Simulation summary

La3Mn4Sn4 [Immm] by r2SCAN, for the best-conducting or the mean polarisation (remark: above a zero of ε1 at 0.18 eV that is too damped to count) -> lowest plasmon energy for the most conductive or the average polarisation 13.03 eV
MgTa2N4 [Cmcm] by DFT-r2SCAN -> ΔHf -1.21 eV/atom